Simulation summary

## the first intermediate in the aqueous cleavage of the B-N bond of B(OH)2-NHBH2 (a cluster model of boron nitride) by water, 3 further explicit waters, in pure water, associative path; at this point: adduct
ωB97M-V/SMD//B3LYP-D4 results
remark: a structure keeps a stray imaginary mode
B-N Wiberg bond order (bond to the leaving group): 0.78
intrinsic atomic orbital charge on the central B: 0.87 e
intrinsic atomic orbital charge on the leaving N: -0.81 e